First-principles data

At the optB88-vdW//rev-vdW-DF2 level, adsorbed HCOOH splitting into adsorbed HCO and OH on Ru(10-15) predosed with 1.8 (Cp) per nm² (1.69 nm² surface supercell) (remark: the same calculation in rev-vdW-DF2 missed its lab check on clean surfaces' barriers; any barrier to entering the layer is left out) shows an energy of the activated complex relative to the reactant in the gas phase of -0.82 eV.